## hexagonal TaB2, Ca_Ta, 1/24 substitution
PBEsol results
density of states within about 0.4 eV of the Fermi level: 0.289 states/eV per atom

## trigonal ThCs2I6 (#164), Br_I, 1/18 substitution
HSE06 results
substitution energy: -0.57 eV

## monoclinic TaZrHfTiSe8 (#8)
LDA results
remark: doubtful: it includes the strain energy of another functional's geometry
energy of mixing from TiHf2TaSe8 and TiZr2TaSe8 in the C2/m structure: -0.225 meV/atom

## (0001)-oriented trigonal WTa2 surface (#164), 8.5-Å-thick slab
r²SCAN+SOC results
work function: 3.82 eV

## Hg2Mo2O7 (P2/c), Nb substituting for Mo, 1 in 8
r2SCAN results
remark: doubtful: the cells may differ in a second way, such as a distortion that only some of them made, so their differences needn't come from the stated change
substitution energy: -0.58 eV

## (100)-oriented cotunnite PbCl2 surface, 7.7-Å-thick slab
PET-MAD-S 1.6 (machine-learned potential) results
surface energy: 0.19 J/m2

## (010)-oriented monoclinic Ba2N2F surface (#15), 6.2-Å-thick slab
r2SCAN results
surface energy: 0.64 J/m2

## tetragonal Y2SiS (#141), neutral V_Y, 32 atoms per supercell, pure elements as reference
PBEsol results
defect formation energy: 5.09 eV

## monoclinic Zn3Cd2Se2Te3 (#8)
r2SCAN results
calculated widest gap near the Fermi level: 1.338 eV
calculated gap between filled and empty levels: 1.338 eV

## hexagonal Mg3BN3 (#176)
PBEsol+D3(BJ) results
mean electron mass: 0.32 m_e

## La5As4Bi (I4/mmm)
PBEsol results
bulk modulus: 66 GPa

## tetragonal AuPt5Ca8 (#82)
HSE06 results
density of states within about 0.4 eV of the Fermi level: 0.342 states/eV per atom